- polar orthorhombic ZrO<sub>2</sub>(001) thin film (space group Pca2_1) with silicon-terminated WSi<sub>2</sub>(001) top and bottom electrodes shorted together, 8 cation planes thick, tetragonal WSi2 strained to fit the film, abrupt single-domain model, polarization counted from cubic fluorite, polarized from bottom to top, with one O moved from the film's outermost layer into the electrode at the top interface, one per 53 Å², neutral cell, planes counted from the interface that the polarization points away from: r2SCAN+rVV10 (remark: not checked against measurements) defect-induced band shift relative to the Fermi level in cation plane 1 -0.14 eV, defect-induced band shift relative to the Fermi level in cation plane 2 -0.26 eV, defect-induced band shift relative to the Fermi level in cation plane 3 -0.35 eV, defect-induced band shift relative to the Fermi level in cation plane 4 -0.45 eV, defect-induced band shift relative to the Fermi level in cation plane 5 -0.54 eV, defect-induced band shift relative to the Fermi level in cation plane 6 -0.62 eV